Simulation summary

A vacancy on the gallium sublattice in huntite-type NdGa3B4O12 (in the growth that favours it most) was studied in r2SCAN with HSE06 band edges, where its formation energy at the VBM for charge state +2 equals 3.40 eV, its formation energy at the VBM for charge state +1 equals 4.94 eV, its formation energy at the VBM for charge state -2 equals 9.62 eV and its formation energy at the VBM for charge state -3 equals 12.19 eV.